| compound | space group | system | theory | average Poisson strain [%] |
|---|---|---|---|---|
| CdZn4SSe4 | R3m | +1.5% uniaxial strain along [0001] | DFT-PBE | -0.375 |
| trigonal WMoSSe₃ | P3m1 | [112̄0] axis strained uniaxially by +1.6% | PBE+D3(BJ) | -0.288 |
| hexagonal Mn₆IrPd | P6̄m2 | [0001] axis strained uniaxially by +0.8% | DFT-PBE | -0.221 |
| NiAs-type MoN | - | [0001] axis strained uniaxially by +0.75% | DFT-PBEsol | -0.209 |
| AgCuBr2 | R3m | +0.75% uniaxial strain along [0001] | DFT-PBE | -0.319 |
| La2YLuO6 | P3m1 | +1% uniaxial strain along [0001] | DFT-PBE | -0.224 |
| rhombohedral Ta₂MoCo₉ | R3̄m | [0001] axis strained uniaxially by -0.8% | DFT-PBEsol | 0.196 |
| WZ InAs | - | [11̄00] axis strained uniaxially by -2% | DFT-PBE | 0.550 |